Computed values

We ran r2SCAN meta-GGA on Ti4V7Al (P-3m1) and found that its net magnetization is 0.03 μ_B/atom.
We ran r2SCAN meta-GGA on BiNbO₄ (bismuth niobium oxide) (P2₁, monoclinic) and found that its net magnetization is 0.00 μ_B/atom.
When YHf₃N₃ (yttrium hafnium nitride) (P6/mmm, hexagonal) is calculated with r2SCAN meta-GGA, the net magnetization is 0.06 μ_B/atom.
When LaBiZnO4 (P-421m) is calculated with r²SCAN+rVV10, the net magnetization is 0.00 μ_B/atom.
When perovskite NaSbO3 (Pnma) is calculated with r2SCAN meta-GGA, the net magnetization is 0.00 μ_B/atom.
When Fe₂MoO₆ (iron molybdenum oxide) (Cmc2₁, orthorhombic) is calculated with HSE06 hybrid DFT, the net magnetization is 0.00 μ_B/atom.
We ran r2SCAN meta-GGA on Sr₃RhO₅ (strontium rhodium oxide) (Immm, orthorhombic) and found that its net magnetization is 0.00 μ_B/atom.
We ran r²SCAN+U on NiFe₂SnO₆ (nickel iron tin oxide) (Pnnm, orthorhombic) and found that its net magnetization is 0.00 μ_B/atom.
When WRuO₄N (Cmmm, orthorhombic) is calculated with r²SCAN+rVV10, the net magnetization is 0.00 μ_B/atom.
We ran r²SCAN+U on Sr₃Cr₂O₆ (strontium chromium oxide) (I4/mmm, tetragonal) (remark: the magnetic order is undecided) and found that its net magnetization is 0.00 μ_B/atom.
When AgCuZnGeTe4 (I-4) is calculated with r²SCAN+rVV10, the net magnetization is 0.00 μ_B/atom.
We ran r2SCAN meta-GGA on Y₃NiHfN₅ (yttrium nickel hafnium nitride) (P1̄, triclinic) and found that its net magnetization is 0.00 μ_B/atom.
When PrH₃ (praseodymium hydride) (Pmmn, orthorhombic) is calculated with r2SCAN meta-GGA (remark: 4f moments left out), the net magnetization is 0.00 μ_B/atom.
We ran r2SCAN meta-GGA on Mg₃InN₃ (magnesium indium nitride) (P4₂/nmc, tetragonal) and found that its net magnetization is 0.00 μ_B/atom.
We ran r2SCAN meta-GGA on KNbAs2 (C2/c) and found that its net magnetization is 0.00 μ_B/atom.
When DyCuGe₃ (dysprosium copper germanide) (Cmmm, orthorhombic) is calculated with r2SCAN meta-GGA (remark: 4f moments left out), the net magnetization is 0.00 μ_B/atom.
When TlCd₃O₅H₄F₃ (P1, triclinic) is calculated with r²SCAN+rVV10, the net magnetization is 0.00 μ_B/atom.
When Pd₂HfTaSe₆ (palladium hafnium tantalum selenide) (C2/m, monoclinic) is calculated with r²SCAN+rVV10, the net magnetization is 0.00 μ_B/atom.
When O1-NiO₂ is calculated with r²SCAN+rVV10, the net magnetization is 0.00 μ_B/atom.
We ran r2SCAN meta-GGA on La₂Fe₃Ga₉ intermetallic (Cmcm, orthorhombic) and found that its net magnetization is 0.00 μ_B/atom.
When CrCl2 (Cmc21) is calculated with r²SCAN+rVV10, the net magnetization is 0.00 μ_B/atom.
We ran HSEsol on CsLi₃TiS₄ (cesium lithium titanium sulfide) (P2₁/m, monoclinic) and found that its net magnetization is 0.00 μ_B/atom.
We ran r2SCAN meta-GGA on W4CrFePtCu (Pbcm) (remark: the magnetic order is undecided) and found that its net magnetization is 0.14 μ_B/atom.
When SiN₂O₇ (Pc, monoclinic) is calculated with r²SCAN+rVV10 (remark: the magnetic order is undecided), the net magnetization is 0.00 μ_B/atom.